Formula, Symmetry, Functional, Remark, Result
InMg2AgSe4, No. 121, r2SCAN + SOC, -, intrinsic carrier concentration ni at T = 900 K 1.8e+15 cm^-3
AlCuOSe, No. 129, r2SCAN + SOC, "The undoped crystal's own electrons and holes change the coefficient by 10 μV/K or more up to 10²¹ per cm³ at 300 K, up to 10²¹ at 600 K and up to 10²¹ at 900 K, and the second set's often at heavier doping and lower temperature too. Those values hang on the overlap, and on giving electrons and holes the same relaxation time. r2SCAN can close a real gap. HSE06 gives these bands no gap", intrinsic carrier concentration ni at T = 300 K 8.3e+20 cm^-3; intrinsic carrier concentration ni at T = 600 K 9.4e+20 cm^-3; intrinsic carrier concentration ni at T = 900 K 1.1e+21 cm^-3
AlInCu2Se4, No. 82, HSE06 + SOC, -, intrinsic carrier concentration ni at T = 900 K 5e+15 cm^-3
TiAg4Se4, No. 121, r2SCAN + SOC, "The undoped crystal's own electrons and holes change the coefficient by 10 μV/K or more up to 10¹⁸ per cm³ at 900 K, and the second set's often at heavier doping and lower temperature too. Those values hang on the gap, and on giving electrons and holes the same relaxation time. r2SCAN usually makes a gap too narrow. HSE06 gives these bands a gap of 1.92 eV", intrinsic carrier concentration ni at T = 600 K 1.1e+15 cm^-3; intrinsic carrier concentration ni at T = 900 K 1.5e+17 cm^-3
TaMnFeGe, F-43m, r2SCAN + SOC, "The undoped crystal's own electrons and holes change the coefficient by 10 μV/K or more up to 10¹⁸ per cm³ at 600 K and up to 10¹⁹ at 900 K, and the second set's often at heavier doping and lower temperature too. Those values hang on the gap, and on giving electrons and holes the same relaxation time. HSE06 gives these bands a gap of 1.21 eV", intrinsic carrier concentration ni at T = 300 K 7.5e+14 cm^-3; intrinsic carrier concentration ni at T = 600 K 8.1e+17 cm^-3; intrinsic carrier concentration ni at T = 900 K 1.5e+19 cm^-3
Ru2Ge3, P-4c2, r2SCAN + SOC, "The undoped crystal's own electrons and holes change the coefficient by 10 μV/K or more up to 10¹⁸ per cm³ at 600 K and up to 10¹⁹ at 900 K, and the second set's often at heavier doping and lower temperature too. Those values hang on the gap, and on giving electrons and holes the same relaxation time. HSE06 gives these bands a gap of 0.78 eV", intrinsic carrier concentration ni at T = 300 K 3.9e+15 cm^-3; intrinsic carrier concentration ni at T = 600 K 9.9e+17 cm^-3; intrinsic carrier concentration ni at T = 900 K 8.4e+18 cm^-3
ZnGeAsP, Cc, HSE06 + SOC, -, intrinsic carrier concentration ni at T = 900 K 3.4e+15 cm^-3
SnCu2Se2S, No. 36, HSE06 + SOC, -, intrinsic carrier concentration ni at T = 300 K 9.7e+14 cm^-3; intrinsic carrier concentration ni at T = 600 K 2.1e+17 cm^-3; intrinsic carrier concentration ni at T = 900 K 1.9e+18 cm^-3
Rb3Sb2Br9, No. 164, r2SCAN + SOC, -, intrinsic carrier concentration ni at T = 900 K 1.5e+15 cm^-3
CsCl-type TlI, No. 221, HSE06 + SOC, -, intrinsic carrier concentration ni at T = 900 K 2.7e+16 cm^-3
La4N2S3, No. 58, r2SCAN + SOC, -, intrinsic carrier concentration ni at T = 900 K 3.1e+16 cm^-3
Al2Sr3Ge2, No. 71, HSE06 + SOC, -, intrinsic carrier concentration ni at T = 300 K 2.1e+21 cm^-3; intrinsic carrier concentration ni at T = 600 K 2.1e+21 cm^-3; intrinsic carrier concentration ni at T = 900 K 2.1e+21 cm^-3
Sn3O4, No. 55, HSE06 + SOC, -, intrinsic carrier concentration ni at T = 900 K 4.1e+15 cm^-3
Rb2P3, Fmmm, HSE06 + SOC, -, intrinsic carrier concentration ni at T = 900 K 2.7e+16 cm^-3
Ag2In2GeSe6, Cc, r2SCAN + SOC, "The undoped crystal's own electrons and holes change the coefficient by 10 μV/K or more up to 10¹⁹ per cm³ at 900 K, and the second set's often at heavier doping and lower temperature too. Those values, of which some even have their sign reversed, hang on the gap, and on giving electrons and holes the same relaxation time. r2SCAN usually makes a gap too narrow. HSE06 gives these bands a gap of 1.34 eV", intrinsic carrier concentration ni at T = 600 K 1.4e+16 cm^-3; intrinsic carrier concentration ni at T = 900 K 4.2e+17 cm^-3
Ag2Te, P212121, HSE06 + SOC, -, intrinsic carrier concentration ni at T = 300 K 1e+19 cm^-3; intrinsic carrier concentration ni at T = 600 K 1.4e+19 cm^-3; intrinsic carrier concentration ni at T = 900 K 2.1e+19 cm^-3